Q: What does PBEsol on rescaled r2SCAN geometries give for chlorine trapped by the silicon vacancy in trimolybdenum silicide (Pm-3n) (Cl coordinated by 12 Mo, vacancy formation energy included, Cl from HCl releasing H2, removed Si referenced to elemental Si) (remark: not checked against measurements)?
A: The E_sol (no ZPE) is 5.77 eV and the ZPE-corrected solution energy (ZPE from r2SCAN) is 5.75 eV.

Q: What does DD-PBE0 on r2SCAN geometries give for an extra Ir atom in amorphous Hf2Si2O5N2 (charge -1, Fermi level at mid-gap, mean over cells' lowest sites) (remark: not checked against measurements; a learned potential made the glass)?
A: The solution energy with a gas-phase Ir atom as reference is -3.31 eV.

Q: What does RPBE on r2SCAN geometries give for interstitial Au in Nb2N (P-31m) (remark: not checked against measurements; a lower, disordered structure isn't counted)?
A: The E_sol(Au) vs. bulk Au is 6.46 eV.

Q: What does RPBE on r2SCAN geometries give for a niobium-on-silicon substitution in zirconium disilicide (Cmcm) (lowest of the nonequivalent sites, elemental-reference or zero-vacancy-energy bounds for the rich limits, equilibrium with other compounds disregarded) (remark: not checked against measurements)?
A: The Nb impurity formation energy in the Zr-rich limit, referenced to bulk Nb is 0.53 eV and the Nb impurity formation energy in the Si-rich limit, referenced to bulk Nb is 1.36 eV.

Q: What does HSE06 on r2SCAN geometries give for an additional germanium atom in the amorphous La2O3 matrix (q = +2, EF = Eg/2 above the VBM, average of the lowest-energy sites of all cells) (remark: not checked against measurements; a learned potential made the glass; the glass settled further in some cells; this method may prefer other sites)?
A: The solution energy with a gas-phase Ge atom as reference is -4.89 eV.

Q: What does r²SCAN give for a gallium-on-carbon substitution in hafnium carbide (Fm-3m) (remark: not checked against measurements)?
A: The solution energy of Ga relative to bulk Ga and diamond is 4.12 eV.

Q: What does r²SCAN give for a scandium-on-molybdenum substitution in molybdenum disilicide (I4/mmm) (remark: not checked against measurements; may not be converged with the cell's size)?
A: The Sc impurity formation energy, referenced to bulk Sc and bulk Mo is 1.92 eV.

Q: What does optB86b-vdW on r2SCAN geometries give for Mn on Nb's site in NbC (Fm-3m) (remark: not checked against measurements)?
A: The Mn impurity formation energy, referenced to bulk Mn and bulk Nb is 2.45 eV.

Task: estimate the RPBE on r2SCAN geometries result for an additional tantalum atom in the amorphous MoN matrix (relaxation started from the biggest holes in the network, averaged over sites) (remark: not checked against measurements; a learned potential made the glass; an estimate, as the glass settled further at some sites).
Answer: incorporation energy with respect to bulk Ta -0.90 eV

Q: What does DD-PBE0 on r2SCAN geometries give for an extra Ag atom in amorphous Si4O5N2 (charge +1, Fermi level at mid-gap, mean over cells' lowest sites) (remark: not checked against measurements; a learned potential made the glass)?
A: The solution energy with a gas-phase Ag atom as reference is -1.05 eV.

Q: What does PBEsol on r2SCAN geometries give for an osmium-on-nickel substitution in nickel monoaluminide (Pm-3m) (remark: not checked against measurements)?
A: The Os impurity formation energy, referenced to bulk Os and bulk Ni is 0.71 eV.

Q: What does rev-vdW-DF2 on r2SCAN+rVV10 geometries give for one He atom in a-SiO_x with x = 1.75 (simulation cell: Si40O70) (most favorable site in one cell, center to nearest glass atom 3.08 Å before insertion, shortest contact after insertion 3.10 Å for He–O) (remark: not checked against measurements; the glass is a bond-switching model)?
A: The binding energy of the dissolved species in the host (free gas as zero, negative if bound) is -0.06 eV.

Q: What does DD-PBE0 on r2SCAN geometries give for an extra Mn atom in amorphous HfO2 (charge +1, Fermi level at mid-gap, mean over cells' lowest sites) (remark: not checked against measurements; a learned potential made the glass; an electronic state is unsure; the glass settled further in some cells; charge or spin leaves the guest in some cells)?
A: The solution energy with a gas-phase Mn atom as reference is -2.60 eV.

Q: What does optB86b-vdW on r2SCAN geometries give for an antimony-on-copper substitution in copper dialuminide (I4/mcm) (remark: not checked against measurements)?
A: The Sb impurity formation energy, referenced to bulk Sb and bulk Cu is 2.13 eV.

Q: What does r2SCAN+rVV10 on rescaled r2SCAN geometries give for interstitial Ar in CoAl (Pm-3m) (most stable site, Ar next to 2 Co and 4 Al, Ar taken from Ar gas) (remark: not checked against measurements; run without spin, though r2SCAN would give the crystal moments; the small cell strains the interstitial, raising its energy)?
A: The E_sol (no ZPE) is 13.98 eV and the ZPE-corrected solution energy (ZPE from r2SCAN) is 14.05 eV.

Task: estimate the r²SCAN result for a ruthenium-on-tantalum substitution in Ta5N6 (P6_3/mcm) (lowest-energy inequivalent site) (remark: not checked against measurements; the ideal crystal is unstable in this method).
Answer: Ru impurity formation energy, referenced to bulk Ru and bulk Ta 2.47 eV